At the rev-vdW-DF2 level, the band of the rock of CH3 bonded to C (mixed with the Hf-O stretch of O bonded to C and Hf; the 3rd highest in wavenumber of 3 such; one mode per cell) at the reacting site after the step O-HfCl3* + iPrOH → O-HfCl2(OiPr)* + HCl (earlier: HfCl4 binds at O-H and loses Cl as HCl) on α-cristobalite SiO2(101) with 4.9 single silanols per nm² (1.6 nm² cell) (remark: not checked against measurements; the product may have lower forms) shows an infrared intensity I_⊥ (per cell, field perpendicular to the surface plane) of 4.0 km/mol. According to harmonic transition-state theory on RPBE//rev-vdW-DF2, the reaction RuF5* → RuF4* + F* on Ru/Si-terminated CsCl-type RuSi(110) precovered with 6.2 Cl per nm² (0.97 nm² cell) (remark: the saddle has no imaginary mode on a rigid slab; the surface itself rearranges; the search may have missed a lower arrangement of the layer; may be too fast, as any rise to the separated fragments isn't counted) has a log10 of the probability of reaction per impinging gas molecule at 300 °C, provided the layer does not block it of -1.4. At the HSE06 level, an O vacancy near the interface of orthorhombic HfO2(100) on amorphous Al2O3 (4.6 Å into the orthorhombic HfO2 from interface 2, at a site bonded to 3 Hf) (remark: one site in one model; shallow levels aren't counted) shows a favored charge state at E_F = E_V of orthorhombic HfO2 of 2 e and a favoured charge state with the Fermi level at the conduction band edge of orthorhombic HfO2 of -2 e. According to HSE06 on r²SCAN geometries, an O atom (bonded to 1 In and 2 Ga; 3.77 Å from the defect) at an O vacancy (charge 0; the missing O was bonded to 3 Ga; nearest metals Ga at 1.4 Å, Ga at 1.7 Å, Ga at 2.0 Å, Ga at 3.3 Å and Ga at 3.7 Å) in amorphous multicomponent oxide with In, Ga and Zn cations in a mole ratio of 1:4:1 (remark: such values missed their lab check; a learned potential made the glass; includes a lasting rearrangement of the glass) has a ¹⁷O quadrupole coupling constant (C_Q) of 5.19 MHz. According to DD-PBE0 on HSE06 geometries, La on Zr's site next to interstitial H in HfZrO4 (space group Pc) (polar orthorhombic phase, Hf and Zr in alternate (001) planes, charge +1, spin 1/2, about C1 symmetry, nucleus: Hf with 7 O at 2.02 to 2.34 Å, 2.08 Å from the atom with the most spin) (remark: a lower, rearranged state exists) has a local spin population from Voronoi analysis of -0.011 electrons. At the r²SCAN+rVV10//rev-vdW-DF2 level, the Rh(100)-mediated conversion of Rh(cyclo[C(CHCH3)CHCHCHCH])(1,3-CHD)* to Rh(1,3-CHD)* and cyclo[C(CHCH3)CHCHCHCH]* (chd: 1,3-cyclohexadiene) (remark: the same calculation in rev-vdW-DF2 missed its lab check; a bond is so stretched that an adsorbate may be little more than its pieces; an adsorbate's ring lies on the surface, and has nearly left its metal; the barrier may be far too high, as the path may not begin at the reactant's lowest pose; the path may not begin at the reactant's pose; DFT didn't follow the whole path) shows a transition-state energy relative to the adsorbed reactant of 0.56 eV. According to harmonic transition-state theory on optB88-vdW//rev-vdW-DF2, on Ru(10-11), the step Ru(cyclo-C(CHCH3)CHCHCHCHCH)(a) → Ru(a) + cyclo-C(CHCH3)CHCHCHCHCH(a) (remark: the same calculation in rev-vdW-DF2 missed its lab check on barriers; an adsorbate's ring lies on the surface, and has nearly left its metal; close to its periodic image, so may depend on the cell's size) has a log10(k_f/s⁻¹) at 200 °C of 1.1, a log10(k_f/s⁻¹) at 300 °C of 3.1 and a log10(k_f/s⁻¹) at 400 °C of 4.5. At the PBEsol ΔSCF on r²SCAN+rVV10 geometries level, an O atom (bonded to N, and to Zr of the surface) of intact adsorbed N2O on bare monoclinic ZrO2(-111) (coverage 0.75 per nm²) (remark: not checked against measurements; less sure, as electrons probably drifted into a level that the hole pulls down) shows an O 1s core-level shift (CLS) from the line of O bound to N in gas-phase N2O of -0.93 eV.